First-principles data

LAK ΔSCF on r2SCAN geometries gives a Ta atom (bonded to 5 O at 1.83 to 2.14 Å; 2.4 Å from the defect's centre; 3.3 Å into the amorphous Ta2O5 from the electrode's outer plane) at an O vacancy (1.9 Å into the amorphous Ta2O5 from the electrode's outer plane) in a stack of TiN(001)/amorphous Ta2O5/TiN(001) with an excess of 5.2 O atoms nm⁻² (remark: atoms' shifts narrowly missed their lab check; one small model of the interface; a lower structure may be missing; a final state screened by an electron from the metal, up to 1 eV under the poorly screened one; the oxide's binding energies are probably too high) a Ta 4f binding-energy shift from gaseous TaF5 (Fermi-level reference for the solid, vacuum-level reference for the gas) of -10.13 eV.

DFT (PBEsol) gives P at the Ir(111)/N-terminated wurtzite AlN(000-1) coincidence interface (one solute per 0.77 nm² of interface, lattice-matched at 4:3 surface cells with a 30° twist, mismatch strain of 1% and 1% taken up by AlN) (remark: not checked against measurements; an idealized interface, with no sites tried inside the AlN) a minimum segregation energy over all sites, relative to a substitutional site in bulk Ir (negative if bound) of -2.57 eV.

DD-RSH-CAM gives a Ru_i center in Dy2O3 [Ia-3] (remark: a lower state may be missing; less sure for a partly filled d or f shell; the host's gap may be too wide; this method missed its lab check) a charge-state transition level (4+/3+) referenced to the VBM of 1.34 eV, a charge-state transition level (4+/3+) under the CBM of 5.39 eV, a charge-state transition level (3+/2+) referenced to the VBM of 2.32 eV, a charge-state transition level (3+/2+) under the CBM of 4.41 eV, a charge-state transition level (2+/1+) referenced to the VBM of 4.49 eV and a charge-state transition level (2+/1+) under the CBM of 2.24 eV.

HSE06 hybrid DFT gives an interstitial Ge atom close to the interface of HfO2/SiO2 with Si0.75Ge0.25(001) pseudomorphically strained to Si (0.3 Å into the Si0.75Ge0.25 from interface 4, the lower (001) face of Si0.75Ge0.25 against SiO2, bonded to 3 Ge + 2 Si at charge +2, bonded to 1 Ge + 1 H + 1 Si at charge -1) (remark: one site in one model; the defect moves or rebonds away from this site; this method missed its lab check) an effective electron correlation energy, U_eff, of the defect in charge state +1 of -0.39 eV and an effective electron correlation energy, U_eff, of the defect in charge state 0 of 1.87 eV.

LAK + defect scattering theory gives N at a vacancy of Ni near Ni on Al's site in AlNi [Pm-3m] (remark: not checked against measurements) a residual resistivity per atomic percent in the dilute limit of 17.9 μΩ cm per at.%.

LC-ωPBE-D3(BJ)/SMD//B3LYP-D4 predicts that the reaction of OH⁻ with SiF3-C2H5 in water that breaks the Si-C bond (cluster model of an as-made or post-plasma low-k film) (plus 3 explicit H2O, etchant conc. 1 M, proceeding associatively) (remark: this method missed its lab check) has a complexation free energy at 25 °C (reactant complex minus separated reactants) of 37.6 kJ/mol, a free energy of TS1 (Si–O formation with H transfer) relative to the isolated reactants at 25 °C of 39.7 kJ/mol, a free energy ΔG of the reaction intermediate referenced to infinitely separated reactants (adduct, 25 °C) of -41.4 kJ/mol, a Gibbs energy of the second transition state relative to the separated reactants, Si–O forms, Si–C breaks and H transfer, 25 °C of 100.0 kJ/mol and a Gibbs free energy of the product complex relative to the separated reactants at 25 °C of -145.4 kJ/mol.

optB88-vdW on rev-vdW-DF2 geometries gives an ordered monolayer of the sulfonic acid C6H6O3S (R-SO3H → RSO3* + ½ H2, R = phenyl) on bare TiN(100) (remark: this kind of calculation missed its lab check) a most stable coverage by energy per molecule (among 3.2, 3.74 and 4.48) of 3.20 molecules/nm².

r2SCAN on HSE06 geometries gives the (La_Hf + Si_Hf) complex in zircon-type HfO4Si (charge -2, spin 1/2, about C1 symmetry, nucleus: Si with 3 O at 1.71 to 1.77 Å, part of the defect and with the most spin) (remark: the isotropic part lacks core polarization) a ²⁹Si a_iso of -2451 MHz and an anisotropic part b of the silicon-29 hyperfine interaction (where A∥ = a + 2b) of -51.8 MHz.